1. electron-attachment-induced cleavage of vapor-phase InO(OH) into neutral In(OH) and the atomic oxygen anion: ωB97M-V//ωB97X-D3(BJ) (remark: not checked against measurements) thermodynamic energy threshold E_thr at 0 K 0.76 eV
2. gas-phase dissociative electron attachment e⁻ + TiCp2Cl2 → TiCpCl2 + Cp⁻: r2SCAN-D4//ωB97X-D3(BJ) (remark: not checked against measurements) thermodynamic energy threshold E_thr at 0 K 0.65 eV
3. gas-phase dissociative electron attachment e⁻ + La(iPrCp)2 → La(iPrCp) + iPrCp⁻: B2GP-PLYP-D3(BJ)//ωB97X-D3(BJ) (remark: not checked against measurements; a ground state's spin is unsure) thermodynamic energy threshold E_thr at 0 K 2.70 eV
4. the gas-phase dissociative ionization e⁻ + SCl → S + Cl⁺ + 2 e⁻: CCSD(T)//ωB97X-D3(BJ) (remark: not checked against measurements) thermodynamic energy threshold E_thr at 0 K 15.70 eV
5. gas-phase reaction e + MgFCl → MgCl + F⁺ + 2e: ωB97M-V//ωB97X-D3(BJ) (remark: not checked against measurements) thermodynamic energy threshold E_thr at 0 K 23.42 eV
6. F-atom loss on electron ionization of gaseous NbOF₂ (products: NbOF⁺ + F + 2 e⁻): B2GP-PLYP-D3(BJ)//ωB97X-D3(BJ) (remark: not checked against measurements) thermodynamic energy threshold E_thr at 0 K 14.31 eV
7. gas-phase dissociative electron attachment e⁻ + SiF3(OSiMe3) → SiF3⁻ + OSiMe3: r2SCAN-D4//ωB97X-D3(BJ) (remark: not checked against measurements) thermodynamic energy threshold E_thr at 0 K 3.80 eV
8. the gas-phase ion-pair formation e⁻ + GeMe2F2 → GeMeF2⁻ + CH3⁺ + e⁻: r2SCAN-D4//ωB97X-D3(BJ) (remark: not checked against measurements) thermodynamic energy threshold E_thr at 0 K 11.02 eV
9. F⁻ formation from gaseous SiF₃(NH₃) by electron-induced ion-pair dissociation, leaving SiF₂(NH₃)⁺: B2GP-PLYP-D3(BJ)//ωB97X-D3(BJ) (remark: not checked against measurements) thermodynamic energy threshold E_thr at 0 K 8.83 eV
10. gas-phase electron-impact dissociative ionization (CH₂SiH₃)₂ + e⁻ → SiH₃⁺ + SiH₃CH₂CH₂ + 2e⁻, parent molecule: 1,4-disilabutane: r2SCAN-D4//ωB97X-D3(BJ) (remark: not checked against measurements) thermodynamic energy threshold E_thr at 0 K 11.50 eV
11. the gas-phase ion-pair formation e⁻ + Si(NH2)(NMe2)2 → Si(NH2)(NMe2)⁺ + NMe2⁻ + e⁻: PBE0-D3(BJ)//ωB97X-D3(BJ) (remark: not checked against measurements) thermodynamic energy threshold E_thr at 0 K 9.25 eV
12. the gas-phase dissociative ionization e⁻ + B(O)Me → BO + CH3⁺ + 2 e⁻: B2GP-PLYP-D3(BJ)//ωB97X-D3(BJ) (remark: not checked against measurements) thermodynamic energy threshold E_thr at 0 K 14.61 eV
13. dissociative attachment of a free electron to an isolated GaS molecule producing Ga and S⁻: CCSD(T)//ωB97X-D3(BJ) (remark: not checked against measurements) thermodynamic energy threshold E_thr at 0 K 1.49 eV
14. the gas-phase dissociative electron attachment e⁻ + Ru(O)H → RuO⁻ + H: CCSD(T)//ωB97X-D3(BJ) (remark: not checked against measurements; some of this molecule's thresholds have a large triples correction) thermodynamic energy threshold E_thr at 0 K 1.33 eV
15. gas-phase dissociative ionization e⁻ + BBr3(OMe2) → BBr2(OMe2) + Br⁺ + 2 e⁻: r2SCAN-D4//ωB97X-D3(BJ) (remark: not checked against measurements) thermodynamic energy threshold E_thr at 0 K 15.71 eV
16. gas-phase reaction e + RhOI → RhO + I⁺ + 2e: PBE0-D3(BJ)//ωB97X-D3(BJ) (remark: not checked against measurements; includes a large, rough spin-orbit shift) thermodynamic energy threshold E_thr at 0 K 12.70 eV
17. gas-phase dissociative ionization e⁻ + SiMe3(OH) → SiMe2(OH)⁺ + CH3 + 2 e⁻: B2GP-PLYP-D3(BJ)//ωB97X-D3(BJ) (remark: not checked against measurements) thermodynamic energy threshold E_thr at 0 K 10.00 eV
18. gas-phase dissociative electron attachment e⁻ + Cu(NMe2)2 → Cu(NMe2)⁻ + NMe2: B2GP-PLYP-D3(BJ)//ωB97X-D3(BJ) (remark: not checked against measurements) thermodynamic energy threshold E_thr at 0 K 1.08 eV
19. gas-phase dissociative electron attachment e⁻ + SiMe3(NHMe) → SiMe3⁻ + NHMe: ωB97M-V//ωB97X-D3(BJ) (remark: not checked against measurements) thermodynamic energy threshold E_thr at 0 K 3.49 eV
20. gas-phase dissociative ionization e⁻ + Zn(OMe) → Zn + OCH3⁺ (rearranged) + 2 e⁻: B2GP-PLYP-D3(BJ)//ωB97X-D3(BJ) (remark: not checked against measurements) thermodynamic energy threshold E_thr at 0 K 8.37 eV
21. gas-phase dissociative ionization e⁻ + W(OMe) → W + OCH3⁺ (rearranged) + 2 e⁻: ωB97M-V//ωB97X-D3(BJ) (remark: not checked against measurements; includes a large, rough spin-orbit shift; a ground state's spin is unsure) thermodynamic energy threshold E_thr at 0 K 11.30 eV
22. gas-phase ion-pair formation e⁻ + TaMeCl3 → TaCl3⁺ + CH3⁻ + e⁻: r2SCAN-D4//ωB97X-D3(BJ) (remark: not checked against measurements) thermodynamic energy threshold E_thr at 0 K 10.34 eV
23. gas-phase ion-pair formation e⁻ + MoOCl(NEt2) → MoO(NEt2)⁺ (rearranged) + Cl⁻ + e⁻: r2SCAN-D4//ωB97X-D3(BJ) (remark: not checked against measurements; a ground state's spin is unsure) thermodynamic energy threshold E_thr at 0 K 7.66 eV
24. the gas-phase dissociative ionization e⁻ + ZnCl2(py) → ZnCl(py)⁺ + Cl + 2 e⁻, py: pyridine: PBE0-D3(BJ)//ωB97X-D3(BJ) (remark: not checked against measurements) thermodynamic energy threshold E_thr at 0 K 10.30 eV
25. electron-induced heterolytic dissociation ZnCl₂(OH₂) → ZnCl₂⁻ + H₂O⁺ in the gas phase: PBE0-D3(BJ)//ωB97X-D3(BJ) (remark: not checked against measurements) thermodynamic energy threshold E_thr at 0 K 11.79 eV
26. electron attachment to an isolated Ru(CO)₄(PF₃) molecule with dissociation into neutral Ru(CO)₄ and the PF₃⁻ anion: B2GP-PLYP-D3(BJ)//ωB97X-D3(BJ) (remark: not checked against measurements) thermodynamic energy threshold E_thr at 0 K 1.92 eV
27. gas-phase ion-pair formation e⁻ + SnMe(NMe2)3 → SnMe(NMe2)2⁺ + NMe2⁻ + e⁻: r2SCAN-D4//ωB97X-D3(BJ) (remark: not checked against measurements) thermodynamic energy threshold E_thr at 0 K 7.90 eV
28. gas-phase dissociative ionization e⁻ + C5Me5 → C9H12⁺ (SMILES CC1=C(C)C(C)=C(C)[C]1) + CH3 + 2 e⁻, parent molecule: pentamethylcyclopentadienyl radical: ωB97M-V//ωB97X-D3(BJ) (remark: not checked against measurements; a ground state's spin is unsure) thermodynamic energy threshold E_thr at 0 K 11.72 eV
29. ScI⁻ formation by electron attachment to gas-phase ScI₂ with loss of a neutral iodine atom: PBE0-D3(BJ)//ωB97X-D3(BJ) (remark: not checked against measurements) thermodynamic energy threshold E_thr at 0 K 2.43 eV
30. Cl-atom loss on electron ionization of gaseous MoOCl₃ (products: MoOCl₂⁺ + Cl + 2 e⁻): PBE0-D3(BJ)//ωB97X-D3(BJ) (remark: not checked against measurements) thermodynamic energy threshold E_thr at 0 K 12.55 eV
31. gas-phase dissociative ionization e⁻ + ZnMe(nBu) → ZnMe⁺ + nBu + 2 e⁻: B2GP-PLYP-D3(BJ)//ωB97X-D3(BJ) (remark: not checked against measurements) thermodynamic energy threshold E_thr at 0 K 10.11 eV
32. the gas-phase ion-pair formation e⁻ + TeMe(CF3) → TeMe⁺ + CF3⁻ + e⁻: r2SCAN-D4//ωB97X-D3(BJ) (remark: not checked against measurements) thermodynamic energy threshold E_thr at 0 K 8.90 eV